Simulation summary

Compound, System, Method, Remark, Result
α-cristobalite SiO2(101) with 4.9 single silanols per nm², "C atom (in C4H11NSi; bonded to 3 H and Si) of the adsorbed product of the step O-SiMe2(NMe2)* + H → O-SiMe(NMe2)(CH2)* + H2 (earlier: SiMe2(NMe2)2 binds at O-H and loses NMe2 as HNMe2), coverage 0.61 per nm²", PBEsol ΔSCF on r2SCAN+rVV10 geometries, not checked against measurements; the product may have lower forms, C 1s XPS chemical shift vs. C bonded to 3 H and one Si in gas-phase BDMADMS 0.35 eV
SiGe (F-43m) with Sn on 0.926% of the Si sites (2.2×10²⁰ cm⁻³), "ordered alloy, periodic array of neutral dopants, at the undoped r2SCAN lattice, no spin-orbit coupling", r²SCAN, the same calculation in HSE06 missed its lab check, theoretical Δ(EC − EV) on doping for the host-like band edges -0.008 eV
wurtzite AlN with 8.33% Ca and 8.33% Ge on the cation sublattice, "stress-free, one quasi-random Al40Ca4Ge4N48 cell", r²SCAN, the same calculation in r2SCAN+rVV10 missed its lab check, εxx^∞ (x ⊥ c) 4.44; ε∞ (E ∥ c) 4.61
the reaction SiH3N(CH3)2* → N(CH3)2* + SiH3* on Ni-terminated δ-Ni2Si(100) (axes b < a < c), -, r2SCAN+rVV10//rev-vdW-DF2, the same calculation in rev-vdW-DF2 missed its lab check; it probably has a faster way to split, transition-state energy relative to the adsorbed reactant 0.93 eV; ETS − E(gas-phase reactant) -1.62 eV